Compound	Case	Method	Remark	Ground-state IAO charge of O [e]
GaN capped with SiO2 on its polar surfaces	O atom (bonded to 2 Si at 1.64 to 1.65 Å with an angle of 139°; 2.3 Å from the defect's centre; 2.6 Å into the amorphous SiO2 from the interface at the Ga face (0001) of GaN) at an O vacancy (charge 0; 0.7 Å into the amorphous SiO2 from the interface at the Ga face (0001) of GaN) in a stack	DFT-HSE06	one small model of the interface	-0.90